Calculated properties

formula  space group  functional  result
rhombohedral Sr₂Cu₂Al  R3̄m, no. 166  r2SCAN+rVV10  E_exf per unit area 40.0 meV Å⁻²; exfoliation energy E_exf 125 meV per atom; exfoliation energy E_exf referenced to a more stable stacking sequence 49.9 meV Å⁻²; single-layer electronic density of states at the Fermi energy 0.58 per eV per atom; single-layer work function Φ 3.00 eV
hexagonal PuI₂  P6₃mc, no. 186  r2SCAN+rVV10  E_exf per unit area 13.8 meV Å⁻²; exfoliation energy E_exf 72 meV per atom; single-layer electronic density of states at the Fermi energy 0.65 per eV per atom; single-layer work function Φ 3.85 eV
FeRuS2  P-4m2  r2SCAN+rVV10  E_exf per unit area 25.9 meV Å⁻²; exfoliation energy E_exf 92 meV per atom; single-layer work function Φ 4.57 eV; overall nucleus-to-nucleus thickness of the 2D sheet 2.56 angstrom; monolayer strain on release from the crystal -0.6 %
triclinic C₁₆H₂₀Mo₆N₆NiO₂₂  P1̄, no. 2  r2SCAN+rVV10  E_exf per unit area 38.6 meV Å⁻²; exfoliation energy E_exf 42 meV per atom; monolayer ionization energy 4.57 eV; monolayer electron affinity 2.52 eV
monoclinic CdMnI₄  C2/m, no. 12  r2SCAN+U+rVV10  E_exf per unit area 12.7 meV Å⁻²; exfoliation energy E_exf 65 meV per atom; monolayer ionization energy 6.34 eV
orthorhombic GeO (germanium monoxide)  Imm2, no. 44  r2SCAN+rVV10  E_exf per unit area 7.1 meV Å⁻²; exfoliation energy E_exf 22 meV per atom; exfoliation energy E_exf referenced to a more stable stacking sequence 20.9 meV Å⁻²; monolayer ionization energy 6.14 eV
rhombohedral Ti₂PSe₂  R3̄m, no. 166  r2SCAN+rVV10  E_exf per unit area 24.5 meV Å⁻²; exfoliation energy E_exf 53 meV per atom; single-layer electronic density of states at the Fermi energy 0.38 per eV per atom; single-layer work function Φ 5.47 eV; overall nucleus-to-nucleus thickness of the 2D sheet 5.95 angstrom
trigonal PbHfCl₆  P3̄1c, no. 163  r2SCAN+rVV10  E_exf per unit area 9.3 meV Å⁻²; exfoliation energy E_exf 49 meV per atom; exfoliation energy E_exf referenced to a more stable stacking sequence 9.5 meV Å⁻²; monolayer ionization energy 7.87 eV
monoclinic Mn₂NbS₆  C2/m, no. 12  r2SCAN+rVV10  E_exf per unit area 20.2 meV Å⁻²; exfoliation energy E_exf 65 meV per atom; exfoliation energy E_exf referenced to a more stable stacking sequence 21.5 meV Å⁻²; single-layer electronic density of states at the Fermi energy 0.29 per eV per atom; single-layer work function Φ 5.51 eV
rhombohedral Ca₂IrZn  R3m, no. 160  r2SCAN+rVV10  E_exf per unit area 39.6 meV Å⁻²; exfoliation energy E_exf 155 meV per atom; single-layer electronic density of states at the Fermi energy 0.41 per eV per atom; single-layer work function Φ 2.85 eV; monolayer total magnetic moment 0.36 μB per formula unit
rhombohedral CaMgP₂Se₆  R3, no. 146  r2SCAN+rVV10  E_exf per unit area 14.5 meV Å⁻²; exfoliation energy E_exf 54 meV per atom; monolayer ionization energy 6.51 eV; monolayer electron affinity 4.01 eV; overall nucleus-to-nucleus thickness of the 2D sheet 3.52 angstrom
orthorhombic Ba(NH₃)₂(BH₄)₂  Pnc2, no. 30  r2SCAN+rVV10  E_exf per unit area 16.0 meV Å⁻²; exfoliation energy E_exf 23 meV per atom; monolayer ionization energy 6.90 eV; monolayer electron affinity 0.84 eV